Calculated properties

We ran r2SCAN on GaBP2 (R3m) ((0001) plane strained biaxially by -4.5%) and found that its cell volume per atom is 14.7 Å³/atom.
When ordered Hf0.5Ti0.5O2 (Pnc2) ((001) plane strained biaxially by +2.4%) is calculated with PBE (remark: doubtful), the effective mass of electrons is 1.98 m_e.
We ran MACE-MPA-0 (machine-learned potential) on PtCo3Ge2Si2 (Amm2) and found that its shear modulus (VRH average) is 51.60 GPa, its Hill-averaged Young's modulus is 139.1 GPa, its ν_H is 0.347, its longitudinal acoustic velocity (polycrystalline average) is 4.879 km s⁻¹, its v_t (polycrystal) is 2.360 km s⁻¹ and its Debye temperature from elastic constants is 337.2 K.
We ran PBE on Li4Au3Cu3Ge2 (Cm) (+2.4% biaxial strain in the (010) plane) and found that its lattice constant a is 8.832 Å, its lattice parameter b is 5.360 Å, its cell length c is 9.370 Å, its crystallographic density D_x is 7.639 g/cc, its ⟨d_NN⟩ is 2.671 Å and its shortest bond length from Ge to its first coordination sphere is 2.503 Å.
When Mn3Al (Pm-3n) is calculated with PBEsol, the cell volume per atom is 11.2 Å³/atom.
We ran PET-OMat-S (machine-learned potential) on ordered W0.5Mo0.5O3 (P4cc) ((110) plane strained biaxially by +1%) and found that its elastic strain energy is 2.191 meV atom⁻¹ and its average in-plane stress (tensile positive) is 2.111 GPa.
We ran PBE on WTa3O8 (Cmmm) ((001) plane strained biaxially by +1%) and found that its calculated energy gap is 0.00 eV.
We ran PBEsol on TiCrO3 (R3c) and found that its maximum local spin moment is 1.903 μB.
We ran GW (G0W0 from PBE) on Mg2ZnO3 (I4/mmm) ((001) plane strained biaxially by +1.6%) and found that its calculated energy gap is 4.31 eV.
When Sr2TiSnO6 (P4/mmm) is calculated with TPSS, the cell volume per atom is 12.9 Å³/atom.
When Au2Sb (Fd-3m) is calculated with WC, the N(E) within ~0.2 eV of E_F is 0.271 states/eV per atom.
We ran PBEsol on WMoSi2C4 (P3m1) (+0.5% biaxial strain in the (0001) plane) and found that its N(E) within ~0.2 eV of E_F is 0.386 states/eV per atom, its elastic strain energy is 0.525 meV atom⁻¹ and its average in-plane stress (tensile positive) is 2.101 GPa.
When ordered InSe0.25S0.75 (P1) ((001) plane strained biaxially by +0.75%) is calculated with r²SCAN+D3(BJ), the cell volume per atom is 24.9 Å³/atom.
We ran PBE on SrPbNb2O6 (P4/mmm) (uniaxial strain ∥ [001]: -1%) and found that its cell volume per atom is 13.4 Å³/atom.
We ran PBEsol on GeHfCSn (R3m) and found that its crystallographic density D_x is 8.189 g/cc, its ⟨d_NN⟩ is 2.249 Å, its lattice constant a is 3.404 Å, its cell length c is 23.15 Å and its Hf-site bond distance averaged over the first neighbor shell is 2.093 Å.
We ran PBEsol on a 2D sheet of Sn2GeMgO4 (+1.6% uniaxial strain along the shortest lattice vector) and found that its in-plane lateral strain is -1.429 %.
When ZrSiC2 (P3m1) (uniaxial strain ∥ [1-100]: +3%) is calculated with PBE, the calculated min. direct gap is 0.831 eV.
When CuTiO2 (R3m) is calculated with PBEsol, the lowest zone-center optical phonon frequency (negative if imaginary) is -84.21 1/cm.
When MnPt2Ni9 (P4/mmm) is calculated with PET-OMat-S (machine-learned potential), the bulk modulus B_0 is 191 GPa.
We ran MACE-MPA-0 (machine-learned potential) on Ti3CN2 (Immm) ((010) plane strained biaxially by +2.4%) and found that its elastic strain energy is 20.70 meV atom⁻¹ and its average in-plane stress (tensile positive) is 13.38 GPa.
We ran LDA on CdGeO2 (P4/nmm) (remark: doubtful) and found that its hole effective mass m_h* harmonically averaged over directions is 1.830 m_e.
We ran PBE on CaZnRh4O8 (F-43m) and found that its hole effective mass m_h* harmonically averaged over directions is 3.810 m_e.
We ran MACE-MPA-0 (machine-learned potential) on AgCu3Pd2Sn2 (R3m) and found that its lowest zone-center optical phonon frequency (negative if imaginary) is 48.89 1/cm.
When ZnMnTe2 (Pmmm) ((010) plane strained biaxially by +2.25%) is calculated with LDA, the cell volume per atom is 22.2 Å³/atom.